Simulation summary

Task: estimate the rVV10 result for Cu2HfSe3 (#11).
Answer: formation energy per atom -0.64 eV/atom

Task: estimate the HSE06 result for ScAl3N4 (Amm2).
Answer: theoretical largest energy gap near the Fermi level 4.147 eV and theoretical energy gap between occupied and unoccupied states 4.147 eV

Task: estimate the r²SCAN result for Pb5STe4 (#71) (remark: doubtful).
Answer: direction-averaged hole mass m_h (harmonic mean) 0.161 mₑ

Q: What does HSE06 give for a (010) film of Fe2C (around 10 Å in thickness)?
A: The net magnetic moment μ is 1.53 μ_B/atom.